DFT results

Within r2SCAN, Ti6CN (C2/m) is found to have a minimum Ti–N interatomic distance of 2.04 Å and a minimum Ti–C interatomic distance of 2.07 Å. Within r2SCAN, Ta2NbGa (P4/mmm) is found to have a minimum Ta–Ga interatomic distance of 2.80 Å and a minimum Ta–Nb interatomic distance of 2.84 Å. Zr4AlGe (P4/mcc) was studied in r2SCAN, where its shortest Al–Al distance equals 2.72 Å, its shortest Ge–Ge distance equals 2.72 Å and its minimum Zr–Ge interatomic distance equals 2.87 Å. IrPdZnAl (P4mm) was studied in r2SCAN, where its minimum Ir–Al interatomic distance equals 2.55 Å, its minimum Ir–Zn interatomic distance equals 2.63 Å and its minimum Pd–Al interatomic distance equals 2.63 Å. Within r2SCAN, Sr4Al6PoO12 (I-43m) is found to have a minimum Al–O interatomic distance of 1.74 Å, a minimum Sr–O interatomic distance of 2.53 Å and a minimum Sr–Po interatomic distance of 3.50 Å. Within r2SCAN+rVV10, AuGe3Te4 (Imm2) is found to have a minimum Ge–Te interatomic distance of 2.78 Å and a minimum Au–Te interatomic distance of 2.91 Å. Within r2SCAN+rVV10, Na2AgBr2Cl (I4/mmm) is found to have a minimum Na–Cl interatomic distance of 2.71 Å and a minimum Ag–Br interatomic distance of 2.79 Å. K3AuSe2 (R-3c) was studied in r2SCAN+rVV10, where its minimum Au–Se interatomic distance equals 2.43 Å and its minimum K–Se interatomic distance equals 3.28 Å. Within r2SCAN, ZnCr5Se8 (F-43m) is found to have a minimum Zn–Se interatomic distance of 2.46 Å and a minimum Cr–Se interatomic distance of 2.47 Å. Within r2SCAN, YPd6Zn (P4/mmm) is found to have a shortest Pd–Pd distance of 2.72 Å, a minimum Pd–Zn interatomic distance of 2.72 Å and a minimum Y–Pd interatomic distance of 2.85 Å. Within r2SCAN, Li4Ce3Ge4 (Immm) is found to have a shortest Ge–Ge distance of 2.52 Å, a shortest Li–Li distance of 2.61 Å, a minimum Li–Ge interatomic distance of 2.66 Å, a minimum Ce–Ge interatomic distance of 3.12 Å and a minimum Li–Ce interatomic distance of 3.13 Å. Within r2SCAN+rVV10, ordered LaAs0.5P0.5 (R-3m) is found to have a minimum La–P interatomic distance of 3.04 Å and a minimum La–As interatomic distance of 3.08 Å. K6IBr5 (C2/m) was studied in r2SCAN+rVV10, where its minimum K–Br interatomic distance equals 3.21 Å and its minimum K–I interatomic distance equals 3.41 Å. Within r2SCAN, Pd6Au5In (Cmmm) is found to have a minimum Pd–In interatomic distance of 2.77 Å and a minimum Pd–Au interatomic distance of 2.78 Å. NdSmCl3 (C2/m) was studied in r2SCAN+rVV10, where its minimum Nd–Cl interatomic distance equals 2.79 Å and its minimum Sm–Cl interatomic distance equals 2.80 Å. Within r2SCAN+rVV10, BaHfAs2 (P6_3/mmc) is found to have a minimum Hf–As interatomic distance of 2.75 Å and a minimum Ba–As interatomic distance of 3.22 Å.